* Al4P2AsSb in Cm, (010) surface, 6.1 Å film: r2SCAN+rVV10 ionization energy 5.5 eV
* (010) O1 S1 Ti2 surface in Imm2, no. 44, 12.2 Å slab: SevenNet-0+D3(BJ) (machine-learned potential) (remark: doubtful: the cells may differ in a second way, such as a distortion that only some of them made, so their differences needn't come from the stated change) surface energy per unit area 1.2 J/m²